Calculated properties

Within r2SCAN+rVV10, the band of the O-H stretch of hydrogen-bonded OH bonded to Si (the lower in wavenumber of 2 such; one mode per cell) at the reacting site after the step Mg-O-H* + Hf(NMe2)4 → Mg-O-Hf(NMe2)3* + HNMe2 (earlier: MgCp2 binds at O-H and loses Cp as CpH, then H2O replaces the grafted group's Cp with OH, releasing CpH) on α-cristobalite SiO₂(101) with a single-silanol density of 4.9 nm⁻² (1.6 nm² cell) (remark: not checked against measurements; the product may have lower forms) is found to have an absolute IR intensity A per cell (E-field perpendicular to the surface) of 990 km/mol.

The band of the bend of OH bonded to two Al (mixed with the Si-O stretch of O bonded to two Al and Si; the 2nd highest in wavenumber of 3 such; one mode per cell) at the reacting site before the step O-SiMe3* + AlMe3 → O-AlMe2* + SiMe4 (earlier: SiMe3(NMe2) binds at O-H and loses NMe2 as HNMe2) on hydroxylated α-Al₂O₃(0001) slab bearing 15.3 bridging OH per square nanometer of surface (1.4 nm² cell) was studied in r2SCAN+rVV10 (remark: not checked against measurements), where its absolute IR intensity A per cell (E-field perpendicular to the surface) equals 38 km/mol.

The band of the twist of CH2 bonded to C and Si (mixed with the rock of CH3 bonded to C; the higher in wavenumber of 2 such; one mode per cell) at the reacting site after the step Si-H* + Si(nPr)Cl3 → Si-Si(nPr)Cl2* + HCl on H–Si(100)(2×1) with one Si–H bond per dimer atom (1.2 nm² cell) was studied in DFT (PBEsol) (remark: not checked against measurements; the product may have lower forms), where its absolute IR intensity A per cell (E-field perpendicular to the surface) equals 0.8 km/mol.

Within r2SCAN+rVV10, the band of the in-plane vibration of H bonded to three Mo (mixed with the up-and-down vibration of H bonded to three Mo; the higher in wavenumber of 2 such; one mode per cell) at the reacting site after the step N2H4 → NHNH2* + H* (N2H4 dissociates at a bond to H) on Mo(110), with half a layer of O in threefold hollows (2×1) (1.1 nm² cell) (remark: not checked against measurements; the product may have lower forms) is found to have an absolute IR intensity A per cell (E-field perpendicular to the surface) of 0.9 km/mol.

Within r2SCAN+rVV10, the band of the N-H stretch of hydrogen-bonded NH bonded to Hf and Si (one mode per cell) at the reacting site after the step N-H* + HfCl4 → N-HfCl3* + HCl on NH₂/NH-terminated β-Si₃N₄(10-10) (4.5 NH₂ nm⁻², 4.5 NH nm⁻²) (1.3 nm² cell) (remark: not checked against measurements; the product may have lower forms) is found to have an absolute IR intensity A per cell (E-field perpendicular to the surface) of 0.4 km/mol.

Within r2SCAN+rVV10, the band of the torsion of OH bonded to Ga (one mode per cell) at the reacting site before the step O-H* + AlMe3 → O-AlMe2* + CH4 on a-InGaZnO₄ with 6.9 surface OH sites per nm² (1.2 nm² cell) (remark: not checked against measurements; one small patch, and a learned potential made the glass) is found to have an absolute IR intensity A per cell (E-field perpendicular to the surface) of 19 km/mol.

The band of the bend of OH bonded to two Hf (the 3rd highest in wavenumber of 5 such; 2 modes per cell) at the reacting site before the step O-H* + RuCp2 → O-Ru(C5H5)* + CpH on hydroxyl-terminated monoclinic HfO₂(-111) with 2.3 terminal and 2.3 bridged OH per nm² (1.3 nm² cell) was studied in DFT (PBEsol) (remark: not checked against measurements), where its absolute IR intensity A per cell (E-field perpendicular to the surface) equals 7.5 km/mol.

The band of the Ir-H stretch of IrH bonded to 9 Ir (one mode per cell) at the reacting site after the step Pt(MeCp)Me3 → C9H15Pt* + H* (Pt(MeCp)Me3 dissociates at a C-H bond of the ring's methyl) on Ir(111)-(2×2)-O (fcc hollow, 1/4 ML) (1.0 nm² cell) was studied in DFT (PBEsol) (remark: not checked against measurements; the product may have lower forms), where its absolute IR intensity A per cell (E-field perpendicular to the surface) equals 0.5 km/mol.